[HISS] a Si dangling bond (backed by three N) with Al in place of the Si near the interface of SiO2 on Si3N4, 2.0 Å into the amorphous Si3N4 from interface 1 (remark: one site in one model; the glass itself may hold the carrier; the same calculation in HSE06 missed its lab check): (-1/-3) charge transition level above the VBM of amorphous Si3N4 = 4.86 eV